First-principles data

4H-silicon carbide in No. 186, defect pair of the C self-interstitial and an O interstitial defect, 4H polytype, charge -1, Cs symmetry, local vibrational mode: the 2nd highest of 5 found about its light atoms by HSE06 at r2SCAN's lattice -> ν_harm 1070 1/cm
HfF4(100), reaction Hf(OH)* + F* + H2O(g) → Hf(OH)2* + HF(g) at a top Hf atom (originally bonded to 6 F), 1.52 nm² cell by r2SCAN+rVV10 (remark: not checked against measurements) -> energy of reaction for ligand uptake 0.29 eV
the gas-phase protolysis HfF4 + CH3SH → Hf(CH3S)F3 + HF by r2SCAN-D4//ωB97X-D3(BJ) (remark: the same calculation in ωB97M-V missed its lab check on transition metals' reaction enthalpies) -> enthalpy of reaction at 298 K 96.0 kJ mol⁻¹
16-formula-unit rock-salt MgO supercell with 4 Al_Mg and 2 V_Mg, minimum-energy configuration among those sampled, fully optimized, C2/m symmetry, a ≤ b ≤ c in pseudocubic notation by LDA (remark: the same calculation in r2SCAN+rVV10 missed its lab check) -> wavenumber of the soft transverse optical phonon polarised along a 172 1/cm, b-axis soft-mode frequency 356 1/cm, soft-mode frequency along the c axis 262 1/cm, relative weight of the soft mode in the phonon part of the permittivity (E ∥ a) 0.35, fractional soft-mode contribution to ε_ion along b 0.19, Δε_soft/ε_ion along c 0.12
reaction SiH3Cl* → SiH3* + Cl* on Si-terminated NiSi2(111) precovered with 1.7 PF3 per nm², slab cell with a surface area of 1.15 nm² by harmonic transition-state theory on rev-vdW-DF2 (remark: this method missed its lab check on clean surfaces' barriers; an adsorbed state may be short-lived; only an estimate, as no saddle converged) -> 300 °C reverse rate constant per site at unit coverages, log10(k/s⁻¹) -1.1
sapphire (alumina), substitutional Hg on the Al site, charge +2, spin 1/2, about C1 symmetry, nucleus: O with 3 Al at 1.93 to 2.11 Å and 1 Hg at 2.05 Å, 2.68 Å from the atom with the most spin by HSE06 -> ¹⁷O principal hyperfine coupling constant (smallest in magnitude) 2.38 MHz, principal component of A(¹⁷O) with the second-largest magnitude 2.50 MHz, principal component of A(¹⁷O) with the largest absolute value -30.7 MHz, core spin-polarisation contribution to A_iso(¹⁷O) 8.91 MHz
Si3N4 (amorphous, with F and NH, rearranged), one impact of a neutral 15 eV Ar atom, along the normal, straight-in line passing 1.77 Å from H (z = +0.7 Å) and 1.30 Å from N (z = 0), z from the top, slab at 0 K, when the projectile feels its largest force by r²SCAN (remark: not checked against measurements; one trajectory, not a mean; a learned potential made the glass) -> potential energy with respect to the substrate at rest and the projectile at infinite separation 7.89 eV
gaseous AgBr, name: silver monobromide by binary-encounter-Bethe (BEB) theory on G0W0 levels//ωB97X-D3(BJ) (remark: not checked against measurements) -> total electron impact ionisation cross-section at 10 eV 0.229 Å², total electron impact ionisation cross-section at 12 eV 1.27 Å², total electron impact ionisation cross-section at 15 eV 2.91 Å², total electron impact ionisation cross-section at 20 eV 5.37 Å², total electron impact ionisation cross-section at 30 eV 8.30 Å², total electron impact ionisation cross-section at 50 eV 10.3 Å²
cubic diamond (carbon), defect pair of Si on a lattice site and a single vacancy, charge +1, spin 1/2, about C2h symmetry, nucleus: C with 4 C at 1.54 to 1.56 Å, 1.54 Å from the atom with the most spin, mean of 2 alike by HSE06 -> smallest-magnitude principal component of the carbon-13 HFC tensor -5.35 MHz, intermediate-magnitude principal value of the ¹³C hyperfine tensor -7.59 MHz, ¹³C hyperfine principal value A_zz (largest in magnitude) -8.32 MHz, part of the ¹³C hyperfine constant a_iso due to core-electron spin polarization 0.21 MHz
amorphous In-Ga mixed oxide with a molar In-to-Ga ratio of 1:2, O atom (bonded to 4 Ga; 3.60 Å from the defect) at interstitial H (charge +1; as a hydroxyl; nearest metals Ga at 2.3 Å, Ga at 2.7 Å, In at 2.7 Å, Ga at 2.8 Å and Ga at 2.9 Å) by LAK on r2SCAN geometries (remark: such values missed their lab check; a learned potential made the glass; includes a lasting rearrangement of the glass) -> C_Q(¹⁷O) -3.52 MHz
GaN in the NaCl (B1) structure containing 8.33% beryllium and 8.33% hafnium on the metal sites, fully relaxed, single Ga40Be4Hf4N48 SQS by PBEsol (remark: the same calculation in r2SCAN+rVV10 missed its lab check) -> energy referenced to the wurtzite polymorph 672.6 meV per formula unit
monoclinic gallium oxide, substitutional Mo on the Ga site, charge +1, spin 1, on the Ga site with 6 O at a mean 2.00 Å, about C1 symmetry, nucleus: Ga with 6 O at 1.92 to 2.12 Å, 3.12 Å from the atom with the most spin by HSE06 (remark: the isotropic part lacks core polarization) -> principal value of A(⁶⁹Ga) closest to zero 63.7 MHz, ⁶⁹Ga principal hyperfine coupling constant (second largest in magnitude) 63.9 MHz, largest-magnitude principal value of the ⁶⁹Ga hyperfine tensor 67.9 MHz
bare Co(0001) surface, N atom (bonded to N and C, and to 2 Co of the surface) of intact adsorbed benzotriazole, adsorbate coverage of 1.19 per nm² by RPBE ΔSCF on r2SCAN+rVV10 geometries (remark: not checked against measurements) -> core-level N 1s binding-energy shift (relative to N bonded to N and C in gaseous benzotriazole, after adding the adsorbate-free surface's work function) -0.76 eV
pseudomorphic Al0.25Ga0.75N on GaN(0001), Ga atom (bonded to 1 H at 1.67 Å and 3 N at 1.92 to 1.93 Å; bonded to the added H; 0.9 Å into the GaN from the interface at the Ga face (0001) of GaN) at an N vacancy with added H (charge 0; 0.9 Å into the GaN from the interface at the Ga face (0001) of GaN) in a stack by HSE06 ΔSCF (remark: atoms' shifts narrowly missed their lab check; one small model of the interface; the alloy is an ordered stand-in) -> Ga 2p CLS vs. the mean BE in the defect-free GaN interior 0.39 eV
polar orthorhombic HfO2 (space group 29) with cation-site Y at 12.5% and compensating O vacancies on 3.12% of the O sublattice, (001) film, 0% biaxial strain, one Hf28Y4O62 SQS, lowest-barrier unconstrained switching path found, 32 f.u. by PBEsol (remark: not checked against measurements; its saddle is one of uniform reversal) -> energy barrier for polarization reversal 34.7 meV per formula unit
one iridium atom adsorbed on the (211) surface of iridium already carrying 3.7 oxygen atoms per square nanometer, slab cell with a surface area of 1.09 nm² by optB88-vdW//rev-vdW-DF2 (remark: the same calculation in rev-vdW-DF2 missed its lab check on clean surfaces) -> formation energy relative to Ir(s) 0.72 eV, weakening of adsorption relative to the clean surface (positive if weaker) 0.23 eV
F-covered α-quartz SiO2(0001) at 9.7 F nm⁻², etch step (*O)SiF3 + Cl(g) → *O• + SiClF3(g) (Cl• breaking the last Si-O back bond, from the Si side; once the site has reacted with 1 HF), 1.44 nm² slab cell by transition-state theory on RPBE//r2SCAN+rVV10 (remark: r2SCAN+rVV10 missed its lab check on barriers; semilocal DFT tends to lower or remove radicals' barriers; without the halogen atom's spin-orbit coupling) -> log10 of the pseudo-first-order rate constant in s⁻¹ per free site, from the gas at 1 Torr and 25 °C -16.3, log10 of the pseudo-first-order rate constant in s⁻¹ per free site, from the gas at 1 Torr and 250 °C -7.5, log10 of the pseudo-first-order rate constant in s⁻¹ per free site, from the gas at 1 Torr and 600 °C -2.8
amorphous In-Ga-Zn-O (In:Ga:Zn = 1:1:2), O atom (bonded to 2 In and 1 Ga; 3.34 Å from the defect) at interstitial H (charge -1; as H on metal; nearest metals Zn at 1.7 Å, Ga at 1.7 Å, Zn at 2.6 Å, Ga at 3.2 Å and In at 3.3 Å) by LAK on r2SCAN geometries (remark: such values missed their lab check; a learned potential made the glass; usually not the lowest form at this charge; includes a lasting rearrangement of the glass) -> C_Q(¹⁷O) 4.41 MHz
R3m-phase InGaZnO4 doped on the Zn site at V/(V + Zn) = 11.1 at.% (1.4×10²¹ V atoms/cm³), non-SOC calculation, crystal with distinct Ga and Zn layers, ordered array of charge-neutral dopants, undoped lattice constants from r2SCAN by HSE06 on r2SCAN geometries (remark: this method missed its lab check) -> theoretical Δ(E_C − E_V) on doping for the host-like band edges 0.028 eV
monoclinic hafnium oxide, defect pair of substitutional Sr on the Hf site and substitutional W on the Hf site, most stable geometry for each charge state by HSE06 (remark: not checked against measurements) -> ε(-/2-) − E_v 4.00 eV, pressure coefficient of ε(-1/-2) − E_V 24 meV/GPa, rate of change with pressure of E_C − E_T for the (-1/-2) level -24 meV/GPa
(110)-oriented molybdenum with 10.7 × 10¹⁴ nitrogen atoms/cm² added to its bare surface, recoil ejection of N from the surface, outward normal impulse on the nitrogen atom, bound to the surface via 3 molybdenum neighbors and recessed 0.33 Å from the highest atom, 0.84 nm² simulation cell at 0 K by r²SCAN (remark: this method missed its lab check on differences between elements' cohesive energies) -> ΔE for removal of neutral N to infinity (all atoms frozen) 7.07 eV
a-Ta2O5 (4.7 OH/nm²), surface Ta atom (bonded to 6 O, and to O of the adsorbate; 3.7 Å below the adsorbate-free surface's top heavy atom) beside the adsorbed product of the step O-Hf(C5H5)(NMe2)2* + H2O → O-Hf(C5H5)(NMe2)(OH)* + HNMe2 (earlier: HfCp(NMe2)3 binds at O-H and loses NMe2 as HNMe2), adsorbate coverage of 0.79 per nm² by r2SCAN+rVV10 (remark: one small patch, and a learned potential made the glass; the surface is metastable, as it has a lower form; the product may have lower forms) -> minimum Ta–O bond length 1.84 Å, maximum Ta–O bond length 2.32 Å, length of the Ta-O bond to the adsorbed species 2.21 Å
WOF adsorbed on Si-terminated tetragonal WSi2(112) precovered with 9.6 F per nm², 1.24 nm² cell by rev-vdW-DF2 (remark: the surface itself rearranges; the layer rearranges into a higher form than its reference, and a lower one may exist; may include a further rebuilding of the surface) -> net adsorbate charge (Bader partitioning of the electron density) -0.81 e, Δφ on adsorption 0.14 eV, largest harmonic frequency of the adsorbed species 648 1/cm
amorphous Ga-Zn oxide (Ga:Zn = 1:2), O atom (bonded to 1 Ga and 3 Zn at 1.89 to 2.11 Å), defect-free, quenched sample 6 by HSE06 on r2SCAN geometries (remark: such values missed their lab check; a learned potential made the glass) -> C_Q(¹⁷O) -2.47 MHz
amorphous In-Zn oxide (In:Zn = 1:3), O atom (bonded to 2 In and 2 Zn; to 1 In and 3 Zn without the defect; 2.84 Å from the defect) at interstitial H (charge -1; as a hydroxyl; nearest metals Zn at 2.5 Å, Zn at 2.6 Å, Zn at 2.7 Å, Zn at 2.7 Å and Zn at 2.8 Å) by r²SCAN (remark: not checked against measurements; a learned potential made the glass; it may ionize in a larger cell; metals trap two of the electrons, and in HSE06 such forms are almost never as stable as charge +1; includes a lasting rearrangement of the glass; without the cell's charged background, about 0.2 eV higher per unit of positive charge; with the core hole its sign may differ) -> O 1s binding energy shift in the initial-state approximation, relative to the O mean in the pristine film -0.36 eV, defect-induced initial-state shift in the O 1s binding energy of the same atom -0.31 eV
amorphous In-Ga-Zn-O (In:Ga:Zn = 1:1:4), H atom (neighbours Zn at 1.59 Å (which has 3 O), Zn at 1.90 Å (3 O); nearest O at 2.57 and 2.81 Å) at an O vacancy holding one H (charge -1; as H on metal; the missing O was bonded to 1 Ga and 2 Zn; nearest metals Zn at 1.4 Å, Ga at 1.8 Å, Zn at 2.0 Å, Zn at 3.4 Å and In at 3.6 Å) by LAK on r2SCAN geometries (remark: such values missed their lab check, which had only other elements; a learned potential made the glass; it may ionize in a larger cell; metals trap two of the electrons, and in HSE06 such forms are almost never as stable as charge +1) -> NQCC C_Q for ²H 0.062 MHz, electric-field-gradient (EFG) asymmetry η 0.28
gas-phase acac/silyl exchange Rh(acac)(cod) + SiH2Cl2 → Rh(SiHCl2)(cod) + Hacac, Hacac: acetylacetone (enol), acac: acetylacetonate, cod: 1,5-cyclooctadiene by r2SCAN-D4//ωB97X-D3(BJ) (remark: not checked against measurements) -> TS enthalpy at 298 K relative to separated reactants (singlet pathway, step 2 of 2) 54.6 kJ mol⁻¹
lanthanum and niobium co-doped HfO2, antipolar orthorhombic phase (Pbca), at 6.25% and 6.25% of cation sites, respectively, ε_xx = ε_yy = -2% referred to the polar phase's (001) plane, this phase's own lowest-energy orientation, one SQS realization, Hf28La2Nb2O64 by PBEsol (remark: not checked against measurements) -> theoretical band-gap energy (counting any defect levels) 3.0 eV
Σ27 (115)[1-10] symmetric tilt grain boundary in bcc Ta by r²SCAN (remark: not checked against measurements; may depend on the cell's size) -> separation work 4.34 J m-2
SiH2I adsorbed on Si-terminated HfSi(210) (axes b < c < a) by rev-vdW-DF2 (remark: this method missed its lab check; some starts fell apart, so it may be short-lived) -> formation energy taking SiH4(g), HI(g) and H2(g) as reference states -2.33 eV
surface step Al(C2H5)3(ads) → Al(C2H5)2(ads) + C2H5(ads) on Al-terminated θ-CuAl2(001) with a preadsorbed hfac coverage of 1.1 nm⁻², 1.83 nm² cell, hfac: hexafluoroacetylacetonate by harmonic transition-state theory on RPBE//rev-vdW-DF2 (remark: the surface itself rearranges; may be too fast, as any rise to the separated fragments isn't counted) -> log10(reaction probability per collision from the gas) at 300 °C, site blocking by the layer ignored -11.8
rutile SnO2 in P42/mnm, Sb on Sn's site next to Zn on Sn's site, charge 0, spin 1/2, about Cs symmetry, nucleus: Zn with 6 O at 2.05 to 2.27 Å, part of the defect, 2.27 Å from the atom with the most spin by HSE06 (remark: the isotropic part lacks core polarization) -> ⁶⁷Zn principal hyperfine coupling constant (smallest in magnitude) -4.49 MHz, zinc-67 hyperfine interaction along the principal axis of intermediate coupling strength -4.79 MHz, ⁶⁷Zn principal hyperfine coupling constant (largest in magnitude) -5.20 MHz